Within r²SCAN, Mn3Co2PtNi2 [Fmm2] (remark: doubtful: it relaxed to a cell whose proportions differ from the given one's by over 8%) is found to have a bulk modulus of 151 GPa.
trigonal Cd4TaNbO9 [P3c1] was studied in DD-r2SCANH, where its computed VBM–CBM gap equals 4.43 eV.
TaNb2MoCo8 [P3m1] was studied in GGA-PBEsol, where its bulk modulus equals 257 GPa.
Within PET-OMAD-S (machine-learned potential), CaCu2O3 [Pmmn] (+1.5% uniaxial strain along [100]) is found to have a volume per atom of 12.1 Å^3/atom.